r2SCAN gives intermetallic AgZn₅ [Cmmm] (uniaxial strain ε = -2.25% along [010]) a distance from Zn to its farthest first-shell neighbor of 2.782 angstrom and an avg. transverse strain ε_T of 0.959 %.
Measurements on unstrained GaAs (sphalerite, F-43m) find a band gap of 1.42 eV (298 K). HSE06 gives wurtzite GaAs ((112̄0) plane strained biaxially by -3%) a calculated VBM–CBM gap of 1.12 eV.
EAM (force field) gives intermetallic CoPt₃ [Pmmn] (remark: without LO-TO splitting) a highest-frequency Γ mode without LO–TO splitting of 204 cm⁻¹.
HSE06 gives GaAl₅N₅Sb [P3m1] ((0001) plane strained biaxially by +2.25%) a calculated VBM–CBM gap of 0.00 eV.
GW (G₀W₀@r²SCAN) gives C₁₀H₅Cl₂NO₂ [P1̄] a calculated direct band gap of 5.191 eV.
PBE+U predicts that Sr₃CoVO₆ (strontium cobalt vanadium oxide) [R3̄c] has a net magnetization of 0.18 Bohr magnetons per atom.
SevenNet-l3i5 (machine-learned potential) gives Sr3In2O5Te [P4/mmm] a volume of 18.9 Å³ per atom.
GFN1-xTB (tight binding) gives In₅GaP₆ (indium gallium phosphide) [P3m1] a bulk modulus K of 69 GPa.
r2SCAN predicts that intermetallic W₂Ru₅Co [Amm2] has a bulk modulus K of 327 GPa.
SCAN+rVV10 gives BiInSe3 [R3m] an E_form of -0.45 eV per atom.
PET-OMat-S (machine-learned potential) predicts that MgTaBi [P4/nmm] (on the lattice of MgHfBi) has a bulk modulus K of 49 GPa.
vdW-DF3-opt1 predicts that intermetallic Ti₃Rh₆SnPb₂ [Immm] (remark: doubtful: it includes the strain energy of another functional's geometry) has an E_form of -0.55 eV per atom.
PBEsol+D3(BJ) gives CaNa₂Se₂ (calcium sodium selenide) [P3̄m1] (at the lattice parameters of CaAg₂Se₂) a conduction-band effective mass of 0.21 mₑ.
As measured, Ga (Cmce) has a band gap of 0 eV (a metal, no gap). r²SCAN+D3(BJ) predicts that fcc Ga has a calculated VBM–CBM gap of 0.00 eV.
PBEsol gives Sc3Cu3SeS5 [P31m] a directional harmonic mean hole mass ⟨1/m_h*⟩⁻¹ of 0.424 mₑ.
SOGGA predicts that Nb2Se [P4/nmm] (+2% biaxial strain in the (001) plane, other dimensions held) has a near-Fermi-level density of states (DOS, window half-width ≈ 0.2 eV) of 0.623 states/eV per atom.
r2SCAN gives intermetallic NiAg₂Sn₃ [P3m1] a near-Fermi-level density of states (DOS, window half-width ≈ 0.2 eV) of 0.521 states/eV per atom.
HSE06 predicts that intermetallic Mn₇Ru [Im3̄m] (remark: doubtful) has a bulk modulus K of 63 GPa.
SOGGA predicts that MnFe₁₄Si (manganese iron silicide) [Cmmm] (uniaxial strain ε = +0.75% along [100]) has a net magnetization of 1.84 Bohr magnetons per atom.
r2SCAN predicts that Mg2Zn3S2Te3 [R3m] (-1% uniaxial strain along [1-100]) has a directional harmonic mean hole mass ⟨1/m_h*⟩⁻¹ of 0.330 mₑ, a strain energy per atom of 0.547 meV per atom and a uniaxial normal stress (compression negative) of -0.625 GPa.
BEEF-vdW predicts that C₆N₆Se₃ [P2₁/m] (remark: doubtful) has a conduction-band effective mass of 1.43 mₑ.
r2SCAN gives IrB (iridium boride) [Cmcm] ((010) plane strained biaxially by +1.5%) a lattice constant a of 4.049 angstrom, a lattice constant b of 5.782 angstrom, a cell parameter along the c axis of 3.994 angstrom, a D_calc of 14.42 g/cm^3, an average distance from each atom to its closest neighbor of 2.097 angstrom and a shortest B–X distance (X in the first shell) of 2.097 angstrom.
In the lab, HfS2 (P-3m1) shows a band gap of 1.96 eV (indirect). GW (G₀W₀@r²SCAN) gives HfS₂ (hafnium sulfide) [P6̄m2] a calculated VBM–CBM gap of 1.32 eV.
AM05 gives intermetallic Co₇Al [Fm3̄m] ((001) plane strained biaxially by +1.6%) a near-Fermi-level density of states (DOS, window half-width ≈ 0.2 eV) of 1.394 states/eV per atom, a spin polarization around the Fermi energy of -71.60 % and a maximum local spin moment of 1.773 μ_B.
optPBE-vdW predicts that FeCdIn5 [Ama2] has a near-Fermi-level density of states (DOS, window half-width ≈ 0.4 eV) of 0.667 states/eV per atom, a spin polarization around the Fermi energy of -33.40 % and a maximum local spin moment of 2.445 μ_B.
PBEsol gives In₄NAsP₂ [P3m1] an E_form of -0.02 eV per atom.
r2SCAN gives intermetallic Y₆AgIn₅ [Cmmm] (uniaxial strain ε = +0.8% along [001]) a distance from Y to its farthest first-shell neighbor of 3.800 angstrom.
PBEsol predicts that Ru2CuAl6 [Immm] (remark: without LO-TO splitting) has a highest-frequency Γ mode without LO–TO splitting of 336 cm⁻¹.
HSE06 predicts that Ca₂FePbO₆ (calcium iron lead oxide) [I4/m] (at the lattice parameters of Sr₂FePbO₆) has a calculated VBM–CBM gap of 0.00 eV.
PBEsol gives BeZn₅S₅Se [P3m1] a bulk modulus K of 78 GPa.
DD-r²SCANH predicts that MgS (magnesium sulfide) [F4̄3m] has a calculated direct band gap of 5.690 eV.
PBEsol predicts that intermetallic YPdAl₅ [P4/mmm] has a lattice constant a of 4.285 angstrom, a cell parameter along the c axis of 6.854 angstrom, a D_calc of 4.358 g/cm^3 and an average distance from each atom to its closest neighbor of 2.667 angstrom.